Computed values

Al2AsSb (P3m1), (11-20) surface, 6.3 Å film by PET-MAD-S 1.6 (machine-learned potential) => surface energy 0.6 J m⁻²
PbSi2Ge3 (Imm2, No. 44), (010) face, t_film = 6.1 Å by MACE-MPA-0 (machine-learned potential) => surface energy 0.8 J m⁻²
tetragonal WSi2 (I4/mmm, No. 139), (110) face, t_film = 6.8 Å by PET-MAD-S 1.6 (machine-learned potential) => surface energy 2.3 J m⁻²
Co3Ag (Pmmn, No. 59), (100) face, t_film = 6.2 Å by PBEsol => surface energy 1.9 J m⁻²